Task: estimate the DFT (PBE) result for a W$_\text{Mo}$ center in orthorhombic MoGe$_2$ (W doping level: 12.5%).
Answer: average DOS within approximately ±0.4 eV of the Fermi level 0.154 states/eV per atom

Q: What does WC give for a Si$_\text{Sn}^{×}$ center in SnSi$_2$C$_3$ [#156] (relative to the pure elements, supercell of 54 atoms) (remark: doubtful: it includes the strain energy of another functional's geometry)?
A: The ΔE$_f$ is -2.80 eV.

Q: What does DFT (r2SCAN) give for the (010) ordered GeSe$_{0.5}$Te$_{0.5}$ surface [#8] (8.1 Å slab)?
A: The CBM depth below vacuum is 4.10 eV.

Task: estimate the DFT (r2SCAN) result for the (100) surface of SiGe [Iba2] (10.2 Å film, hydrogen-capped).
Answer: CBM depth below vacuum 3.87 eV

Task: estimate the MS2 result for ZnLaO$_2$ [#123] (remark: doubtful: it includes the strain energy of another functional's geometry).
Answer: mixing energy relative to ZnO and LaO in the F$\bar{4}$3m structure -227.0 meV/atom

Q: What does PBE+D3(BJ) give for As substituting for S (site 2 of 3) in W2S3Se [P3m1] (1 in 12)?
A: The calculated max. energy gap near E$_F$ is 0.515 eV and the calculated gap between the highest occupied and lowest unoccupied levels is 0.000 eV.

Task: estimate the DFT (PBEsol) result for the (010) surface of TiNb2N3 [Cmcm] (7.6 Å film).
Answer: electron work function 3.80 eV

Q: What does DFT (PBEsol) give for P substituting for S (8-fold site) in KCu4S3 [P4/mmm] (1 in 12)?
A: The a-axis lattice constant is 3.836 angstrom, the cell length c is 9.048 angstrom, the avg. dopant–NN distance (8 neighbors) is 2.317 angstrom and the atomic volume change ΔΩ/Ω$_0$ is 0.472 %.